Simulation summary

Compound & Symmetry & Case & experiment & Theory & Result \\
\hline
La2 Sb1 Sn1 & #63 & - & - & DFT-r2SCAN & volume per atom 34.0 A^3/atom \\
NaLiS & P4/nmm & (001) surface & - & DFT-r2SCAN & surface energy γ 0.34 J/m^2 \\
orthorhombic ZnSiN2 & - & - & - & DFT-HSE06 & magnetization M 0.00 μB/atom \\
As1 Ge3 Te6 & #11 & - & - & r2SCAN+rVV10 & ρ 6.09 g/cm³; formation energy with respect to competing phases 81 meV per atom; cohesive energy 2.99 eV atom⁻¹; D(EF) 0.29 per eV per atom \\
Al2 S3 & #9 & - & - & DFT-r2SCAN & shear modulus 27 GPa; modulus of elasticity in tension 65 GPa \\
Ga1 Mg2 N4 Sb1 & #31 & - & - & r2SCAN+rVV10 & ρ 4.82 g/cm³; formation energy with respect to competing phases 22 meV per atom; cohesive energy 4.19 eV atom⁻¹ \\
F3 O2 Re1 & #64 & - & - & r2SCAN+rVV10 & volume per atom 15.0 A^3/atom \\
Pd7In5 & C2/m & (010) surface & - & DFT-r2SCAN & surface energy γ 1.00 J/m^2 \\
As1 In4 P3 & #121 & - & - & DFT-HSE06 & formation energy from the elements -0.34 eV atom⁻¹ \\
CeNiRh2B & P4mm & - & - & DFT-r2SCAN & compression modulus 189 GPa \\
Ca1 Fe1 La1 O4 & #107 & - & - & DFT-HSE06 & volume per atom 13.0 A^3/atom \\
rock-salt YN & - & - & density = 5.89 g/cm³ (X-ray density), cohesive energy = 1197 kJ/mol (heats of formation) & DFT-r2SCAN & ρ 5.82 g/cm³; formation energy with respect to competing phases -335 meV per atom; cohesive energy 6.42 eV atom⁻¹ \\